Simulation summary

1. amorphous InZnO_x (In/Zn = 5/1), O atom (bonded to 4 In; 3.75 Å from the defect) at an O vacancy holding two H (charge 0; as two H on metals; the missing O was bonded to 2 In and 1 Zn; nearest metals Zn at 2.0 Å, In at 2.2 Å, In at 2.5 Å, Zn at 2.7 Å and In at 3.5 Å): LAK on r²SCAN geometries (remark: such values missed their lab check; a learned potential made the glass; includes a lasting rearrangement of the glass; the sign means little, as η is near 1) electric quadrupole coupling constant C_Q of the O-17 nucleus -2.38 MHz
2. 4H-SiC, ($\mathrm{F_{C}}$–$\mathrm{As_{Si}}$) defect complex, 4H structure, net charge +2, at the C position with 4 Si atoms 1.89 Å away and the Si position with 4 C atoms 1.89 to 1.90 Å away: r²SCAN average partial charge from Bader analysis of 2 carbon atoms 3.3 Å away from the defect center -2.73 e, average partial charge from Bader analysis of 2 silicon atoms 3.5 Å away from the defect center 2.75 e, average partial charge from Bader analysis of 2 carbon atoms 3.6 Å away from the defect center -2.73 e, Bader atomic charge at a single C site (distance to defect centre: 3.7 Å) -2.72 e, Bader atomic charge at a single Si site (distance to defect centre: 4.1 Å) 2.73 e
3. H diffusion along the coincidence interface of Ru(0001) with Al-terminated α-Al2O3(0001), coincidence-site match of 3:1 surface cells, θ = 30°, Al$_2$O$_3$ strain -1.6%, -1.6%: GGA-PBEsol (remark: the same calculation in r2SCAN missed its lab check; an idealized interface; some host atoms leave their sites in the lowest form; the cell's two interfaces act on each other across the thin layer) interstitial H energy relative to the most stable H site there 0.00 eV
4. H-decorated V_N near the interface between Al$_2$SiO$_5$ and GaN(0001), 1.5 Å inside GaN from interface 1, Al$_2$SiO$_5$/GaN on the (0001) Ga face: HSE (remark: one site in one model; one charge is only metastable; the passivant doesn't stay bonded at the defect; includes a wider rearrangement of the stack; its depth differs with its charge; this method missed its lab check) E$_t$ − E$_v$ (+2/+1), GaN 3.39 eV, E$_t$ − E$_v$ (0/-1), GaN 3.65 eV
5. β-Ga$_2$O$_3$ [C2/m, No. 12], ($\mathrm{In_{Ga}}$–$\mathrm{Hf_{Ga}}$) defect complex, charge +1, on the Ga site with 6 O at 1.94 to 2.07 Å, atom: In with 6 O at 2.06 to 2.23 Å, part of the defect: HSE06 ΔSCF on r²SCAN geometries (remark: such values missed their lab check, which had only other elements) In 3d core-level binding energy shift relative to substitutional In on the Ga site in charge state 0 0.44 eV
6. two-layer GaSe in parallel orientation (lower layer AbbA, upper layer BccB), under 2 GPa of vertical compressive stress, atomic planes lettered upward, capitals mark anions: optB86b-vdW (remark: not checked against measurements; sensitive to the choice of valence shells) van der Waals gap (distance between facing atomic planes) 2.920 Å
7. C [Fd-3m], Tc on C's site, net spin 2 μB at charge +1 and 1 μB at charge 0: HSE (+/0) CTL above the VBM 1.21 eV, (+/0) CTL below the CBM 4.09 eV
8. amorphous GaZnO_x (Ga/Zn = 1/2), O atom (bonded to 1 Ga and 3 Zn; 3.64 Å from the defect) at an O vacancy (charge 0; the missing O was bonded to 1 Ga and 3 Zn; nearest metals Zn at 1.4 Å, Zn at 1.8 Å, Zn at 1.8 Å, Ga at 3.2 Å and Zn at 3.2 Å): HSE06 on r²SCAN geometries (remark: such values missed their lab check; a learned potential made the glass; includes a lasting rearrangement of the glass; the sign means little, as η is near 1) electric quadrupole coupling constant C_Q of the O-17 nucleus -2.74 MHz
9. m-ZrO$_2$, point defect $\mathrm{Ga_{Zr}}$, net magnetization 2 μB (q = +1), 1 μB (q = 0), metastable geometry for q = 0: DD-r²SCAN (remark: the same atoms are lower as another defect; the host itself traps this carrier about as well) (+/0) CTL above the VBM 1.07 eV, (+/0) CTL below the CBM 4.94 eV
10. AlAs [F$\bar{4}$3m, No. 216], compressed along the [111] axis, cell otherwise free to relax: r²SCAN transverse strain along [1$\bar{1}$0] at 0.8% compressive strain 0.2 %, transverse strain along [1$\bar{1}$0] at 2% compressive strain 0.4 %, transverse strain along [1$\bar{1}$0] at 4% compressive strain 0.8 %, transverse strain along [1$\bar{1}$0] at 6% compressive strain 1.3 %, transverse strain along [1$\bar{1}$0] at 8% compressive strain 1.8 %, transverse strain along [1$\bar{1}$0] at 10% compressive strain 2.3 %
11. bare anatase TiO$_2$(001) surface, etch step *TiF3 + HF(g) → *TiF3-F + H (on 1 OH) (HF splitting its H-F bond; once the site has reacted with 3 HF), 1.28 nm² supercell: HSE06-D3(BJ)//r²SCAN+rVV10 (remark: not checked against measurements; the surface is metastable, as it has a lower form) activation barrier relative to the adsorbed state 0.25 eV, E$_{TS}$ relative to the separated reactants -0.37 eV, reverse activation energy 0.23 eV
12. monoclinic HfO$_2$ [P2$_1$/c, No. 14], ($\mathrm{Cu_{i}}$–$\mathrm{Ca_{Hf}}$) defect complex, charge +2, spin 1/2, about C1 symmetry, nucleus: Hf with 7 O at 2.04 to 2.23 Å, 2.1 Å from the atom with the most spin: DD-PBE0 on HSE06 geometries spin-up minus spin-down electron count in the atom's Voronoi cell -0.006 electrons
13. elementary step Co(CH$_3$N(CH$_3$)CH$_2$CHN(CH$_3$)CH$_3$)Cl$_2$* ⟶ CoCl$_2$* + CH$_3$N(CH$_3$)CH$_2$CHN(CH$_3$)CH$_3$* on Co/Si-terminated CoSi$_2$(110): rev-vdW-DF2 (remark: the barrier may be too low, as DFT didn't follow the whole path) stretched Co-N bond length in the TS geometry (bond breaking) 2.81 Å, magnitude of the TS imaginary frequency with the slab atoms held fixed 77 cm^-1, net adsorbate charge at the transition state from Bader analysis -0.74 e, zero-point vibrational energy correction to the forward reaction barrier -0.05 eV
14. HfZrO4 [Pc], N on O's site next to Ta on Hf's site, polar orthorhombic phase, Hf and Zr in alternate (001) planes, charge -2, on the O site with 2 Hf at 2.13 to 2.25 Å and 2 Zr at 2.13 to 2.26 Å: r²SCAN (remark: such values missed their lab check) oxygen 1s initial-state core-level shift (CLS) in binding energy with respect to the pristine crystal, for the one atom with the lower value among 2 inequivalent types 2.2 Å from the center of the defect -0.21 eV, initial-state O 1s core-level binding energy shift relative to the pristine crystal for an atom 2.2 Å from the defect center (higher value of 2 inequivalent site types at that distance) 0.00 eV, initial-state chemical shift of the oxygen 1s binding energy, referenced to the perfect host, for the atom with the 3rd highest value among 3 distinct kinds located 2.7 Å from the centre of the defect -0.67 eV, initial-state O 1s core-level binding energy shift relative to the pristine crystal for an atom 2.7 Å from the defect center (2nd highest value among 3 inequivalent site types at that distance) -0.40 eV, initial-state O 1s core-level binding-energy shift relative to the perfect crystal (single atom 2.7 Å from the defect center, highest value among 3 inequivalent sites at that distance) -0.18 eV, O 1s XPS binding energy shift from the pristine host (initial-state approximation, one atom 3.0 Å away from the defect center) 0.08 eV
15. diamond cubic Si [Fd-3m], In on Si's site next to Te on Si's site, charge 0, spin 1/2, about C3v symmetry, nucleus: Si with 4 Si at 2.35 to 2.36 Å, 5.77 Å from the atom with the most spin, mean of 6 alike: HSE (remark: the cell is far too small for this state; the isotropic part lacks core polarization) ²⁹Si HFC A$_{xx}$ (principal value of smallest magnitude) -21.5 MHz, middle principal silicon-29 HFC value by magnitude -21.6 MHz, largest-magnitude principal value of the ²⁹Si hyperfine tensor -22.6 MHz
16. surface reaction H$_2$O_ads → OH_ads + H_ads on Mo(321) with 7.2 × 10¹⁴ cm⁻² of preadsorbed Br, supercell area of 1.11 nm²: r²SCAN+rVV10//rev-vdW-DF2 (remark: the same calculation in rev-vdW-DF2 missed its lab check on clean surfaces' barriers) E$_a$ from the adsorbed reactant 0.57 eV, reverse barrier referenced to the products adsorbed separately 1.97 eV, change in transition-state energy from the clean surface, with both energies relative to the gas 0.32 eV